Computed values

Q: What does r2SCAN+rVV10 give for intermetallic KAu11Ga20 in P4mm?
A: The V/N is 19.0 Å³/atom.

Q: What does r²SCAN give for calcium gallium carbide (Ca3Ga4C6) in P6/mmm?
A: The V/N is 16.0 Å³/atom.